Calculated properties

Crystal & Case & Method & Remark & Reaction threshold energy from thermochemistry at 0 K [eV] \\
\hline
electron-induced loss of a singly charged oxygen cation from gas-phase IrOF2 leaving neutral IrF2 and 2 free electrons & - & CCSD(T)//ωB97X-D3(BJ) & not checked against measurements; a large triples correction; includes a large, rough spin-orbit shift & 17.73 \\
the gas-phase dissociative ionization e⁻ + SeBr2 → SeBr⁺ + Br + 2 e⁻ & - & r2SCAN-D4//ωB97X-D3(BJ) & not checked against measurements & 11.07 \\
gas-phase DEA reaction CFClBr2 + e⁻ → CClBr2 + F⁻ & - & ωB97M-V//ωB97X-D3(BJ) & not checked against measurements & 1.17 \\
gas-phase dissociative ionization e⁻ + GeMe3(StBu) → GeMe2(StBu)⁺ + CH3 + 2 e⁻ & - & PBE0-D3(BJ)//ωB97X-D3(BJ) & not checked against measurements & 9.16 \\
gas-phase dissociative ionization e⁻ + AlMe(O2CH) → Al(O2CH)⁺ + CH3 + 2 e⁻ & - & CCSD(T)//ωB97X-D3(BJ) & not checked against measurements & 10.13 \\
gas-phase dissociative ionization e⁻ + Si(CH2tBu)Cl3 → SiCl3⁺ + CH2tBu + 2 e⁻ & - & ωB97M-V//ωB97X-D3(BJ) & not checked against measurements & 11.70 \\
Pd⁺ + I + 2e⁻ channel of gas-phase PdI electron ionization & - & B2GP-PLYP-D3(BJ)//ωB97X-D3(BJ) & not checked against measurements; includes a large, rough spin-orbit shift & 10.30 \\
electron-induced cleavage of a free YI2(OH) molecule into neutral YI2, the OH⁺ fragment ion and 2 outgoing electrons & - & ωB97M-V//ωB97X-D3(BJ) & not checked against measurements & 18.65 \\
gas-phase dissociative electron attachment e⁻ + ZrH(NHMe)3 → ZrH(NHMe)2 + NHMe⁻ & - & B2GP-PLYP-D3(BJ)//ωB97X-D3(BJ) & not checked against measurements & 3.82 \\
gas-phase dissociative electron attachment e⁻ + InCl(NEt2) → InCl + NEt2⁻ & - & r2SCAN-D4//ωB97X-D3(BJ) & not checked against measurements & -0.02 \\
gas-phase DI process e⁻ + TiF(OH)2 → 2e⁻ + TiF(OH)⁺ + OH & - & B2GP-PLYP-D3(BJ)//ωB97X-D3(BJ) & not checked against measurements & 12.44 \\
the gas-phase dissociative ionization e⁻ + HOCH2CH2OH → CH2CH2OH + OH⁺ + 2 e⁻ & parent molecule: ethylene glycol & CCSD(T)//ωB97X-D3(BJ) & - & 16.97 \\
the gas-phase ion-pair formation e⁻ + Mn(O2CH) → Mn⁺ + O2CH⁻ + e⁻ & - & CCSD(T)//ωB97X-D3(BJ) & not checked against measurements & 7.78 \\
the gas-phase dissociative ionization e⁻ + TiCl4(OH2) → TiCl4 + H2O⁺ + 2 e⁻ & - & PBE0-D3(BJ)//ωB97X-D3(BJ) & not checked against measurements & 12.70 \\
the gas-phase ion-pair formation e⁻ + HfCl2 → HfCl⁺ + Cl⁻ + e⁻ & - & PBE0-D3(BJ)//ωB97X-D3(BJ) & not checked against measurements & 8.65 \\
electron-induced loss of a singly charged chlorine cation from gas-phase SnCl3(O2CH) leaving neutral SnCl2(O2CH) and 2 free electrons & - & r2SCAN-D4//ωB97X-D3(BJ) & not checked against measurements & 16.43 \\
gas-phase ion-pair formation e⁻ + Hdmamp → (CH3)2NCH2C(CH3)2⁺ (rearranged) + OH⁻ + e⁻ & parent molecule: 1-dimethylamino-2-methyl-2-propanol & B2GP-PLYP-D3(BJ)//ωB97X-D3(BJ) & not checked against measurements & 7.63 \\
gas-phase dissociative electron attachment e⁻ + AlMeBr2 → AlBr2 + CH3⁻ & - & r2SCAN-D4//ωB97X-D3(BJ) & not checked against measurements & 3.34 \\
the gas-phase ion-pair formation e⁻ + CoCl(OH) → CoCl⁺ + OH⁻ + e⁻ & - & PBE0-D3(BJ)//ωB97X-D3(BJ) & not checked against measurements & 11.07 \\
gas-phase ion-pair formation e⁻ + GeH2(py) → GeH(py)⁺ + H⁻ + e⁻ & py: pyridine & CCSD(T)//ωB97X-D3(BJ) & not checked against measurements & 8.04 \\
reaction IrO2I2(g) + e⁻ → IrOI2⁻(g) + O(g) & - & r2SCAN-D4//ωB97X-D3(BJ) & not checked against measurements & 1.16 \\
electron-induced loss of a singly charged sulfur cation from gas-phase WSCl3 leaving neutral WCl3 and 2 free electrons & - & CCSD(T)//ωB97X-D3(BJ) & not checked against measurements; some of this molecule's thresholds have a large triples correction & 15.20 \\
gas-phase DEA reaction SiOF + e⁻ → SiO + F⁻ & - & B2GP-PLYP-D3(BJ)//ωB97X-D3(BJ) & not checked against measurements & 0.22 \\
the gas-phase dissociative electron attachment e⁻ + HfFCl3 → HfFCl2⁻ + Cl & - & PBE0-D3(BJ)//ωB97X-D3(BJ) & not checked against measurements & 3.99 \\
O⁻ + TeBr2⁺ ion-pair channel of gas-phase TeOBr2 under electron impact & - & CCSD(T)//ωB97X-D3(BJ) & not checked against measurements & 10.81 \\
the gas-phase dissociative electron attachment e⁻ + Ru(MeCp)H → RuH⁻ + MeCp & - & PBE0-D3(BJ)//ωB97X-D3(BJ) & not checked against measurements & 2.98 \\
F⁻ + TiF2(NH3)⁺ ion-pair channel of gas-phase TiF3(NH3) under electron impact & - & CCSD(T)//ωB97X-D3(BJ) & not checked against measurements & 9.34 \\
F⁻ + WS⁺ ion-pair channel of gas-phase WSF under electron impact & - & B2GP-PLYP-D3(BJ)//ωB97X-D3(BJ) & not checked against measurements; spin-contaminated & 10.12 \\
the gas-phase ion-pair formation e⁻ + HMe-amd → CH3NHC(CH3)NCH2⁺ + H⁻ + e⁻ & parent molecule: N,N'-dimethylacetamidine & B2GP-PLYP-D3(BJ)//ωB97X-D3(BJ) & not checked against measurements & 8.69 \\
gas-phase dissociative electron attachment e⁻ + Mo(MeCp)(CO) → Mo(CO) + MeCp⁻ & - & PBE0-D3(BJ)//ωB97X-D3(BJ) & not checked against measurements; a ground state's spin is unsure & 2.39 \\
the gas-phase ion-pair formation e⁻ + SiFClBrI → SiClBrI⁺ + F⁻ + e⁻ & - & CCSD(T)//ωB97X-D3(BJ) & not checked against measurements & 10.58 \\
gas-phase dissociative electron attachment e⁻ + Co(CO)(NO)(CNMe) → Co(CO)(NO)⁻ + CNMe & CNMe: methyl isocyanide & r2SCAN-D4//ωB97X-D3(BJ) & not checked against measurements & 0.44 \\